First-principles data

a free-standing (001) film of 6 cation layers cut from tetragonal (P42/nmc) Hf0.5Zr0.5O2, indexed on a 3.6 × 3.6 × 5.2 Å cell, Hf and Zr in alternate planes, at +1.5% biaxial strain, bare | r²SCAN+rVV10 (remark: not checked against measurements; it may have no barrier to the lower form; only metastable) | tensile (+) or compressive (−) surface stress along the cell's 5.14 Å axis: -2.27 N/m | surface stress ⊥ 5.14 Å cell edge (+ tensile, − compressive): -2.25 N/m | magnitude of the surface stress f_xy (x along the 5.14 Å cell edge): 3.34 N/m